First-principles data

Within HSE06 on r2SCAN geometries, an O atom (bonded to 1 In, 1 Ga and 1 Zn; 2.88 Å from the defect) at interstitial H (charge -1; as a hydroxyl; nearest metals Zn at 2.5 Å, Zn at 2.5 Å, Zn at 3.2 Å, Ga at 3.6 Å and In at 3.6 Å) in a-InGaZnO4 at a low density of 4.75 g/cm³ (remark: such values missed their lab check; a learned potential made the glass; metals trap two of the electrons, and in HSE06 such forms are almost never as stable as charge +1) is found to have a ¹⁷O quadrupole coupling C_Q (eQV_zz/h) of 3.64 MHz.